Q: What does HSE06 give for Pb5C3Ge2 [I-4m2]?
A: The formation enthalpy is 1.15 eV per atom.

Task: estimate the HSEsol result for GaInSc2Sr2 [Imma].
Answer: atomic volume 29.8 Å³ per atom

Task: estimate the LDA result for AgCo2Ru [P3m1] (under an applied pressure of 6 GPa).
Answer: density of electronic states g(E) within roughly 0.2 eV on either side of the Fermi level 0.961 states/eV per atom, avg. Fermi velocity v_F 3.125 10⁵ m/s, spin polarisation in the vicinity of the Fermi level -2.24 % and maximum atom-resolved spin moment 1.603 μ_B

Task: estimate the HSE12s result for CdHg4SeTe4 [R3m] (+4.5% biaxial strain in the (11-20) plane).
Answer: strain energy per atom 30.02 meV per atom and average in-plane stress (tensile positive) 2.890 GPa

Task: estimate the r2SCAN result for CrSr2O2Cl2 [I4/mmm] (remark: not the ground state).
Answer: lowest zone-center optical phonon frequency (negative if imaginary) 93.30 cm-1

Q: What does LDA give for La2AsTe [R-3m] (+0.5% biaxial strain in the (11-20) plane)?
A: The density of electronic states g(E) within roughly 0.2 eV on either side of the Fermi level is 0.387 states/eV per atom, the avg. Fermi velocity v_F is 6.276 10⁵ m/s, the strain energy per atom is 0.610 meV per atom and the average in-plane stress (tensile positive) is 0.651 GPa.

Q: What does r2SCAN give for TaVSi2As2 [P4mm]?
A: The density of electronic states g(E) within roughly 0.2 eV on either side of the Fermi level is 0.231 states/eV per atom.

Task: estimate the optB88-vdW result for SnZn2Hf3 [P4/mmm].
Answer: density of electronic states g(E) within roughly 0.2 eV on either side of the Fermi level 0.744 states/eV per atom

Q: What does PET-OMat-S (machine-learned potential) give for Be2MgCdSe4 [I-4]?
A: The lowest zone-center optical phonon frequency (negative if imaginary) is 76.42 cm-1.

Q: What does r2SCAN give for Ga3AlPBi3 [Pmm2] (at the lattice parameters of Ga3AlPSb3)?
A: The lowest zone-center optical phonon frequency (negative if imaginary) is 22.93 cm-1.

Q: What does optB88-vdW give for SbCu [P6_3/mmc]?
A: The atomic volume is 20.2 Å³ per atom.

Task: estimate the PBEsol result for Pt2PdSb2 [R-3m] (-1% uniaxial strain parallel to [1-100]).
Answer: density of electronic states g(E) within roughly 0.2 eV on either side of the Fermi level 0.365 states/eV per atom, strain energy per atom 0.344 meV per atom and σ (uniaxial, tension positive) -0.579 GPa

Task: estimate the TPSS result for Fe2PtPd [P4/mmm] (+2.4% biaxial strain in the (001) plane, other dimensions held).
Answer: density of electronic states g(E) within roughly 0.2 eV on either side of the Fermi level 0.740 states/eV per atom, avg. Fermi velocity v_F 4.057 10⁵ m/s, spin polarisation in the vicinity of the Fermi level -61.50 % and maximum atom-resolved spin moment 3.072 μ_B

Task: estimate the LDA result for Tl2Al2SSe3 [P3m1].
Answer: atomic volume 21.6 Å³ per atom

Q: What does BEEF-vdW give for tin(II) selenide (SnSe) [R-3m] (at the lattice parameters of GeSe) (remark: doubtful: it relaxed to a cell whose proportions differ from the given one's by over 8%; without LO-TO splitting)?
A: The highest optical phonon frequency at Γ is 220 cm-1.

Q: What does PBEsol give for Ga2ZnCo6V3 [Immm]?
A: The bulk modulus B_0 is 224 GPa.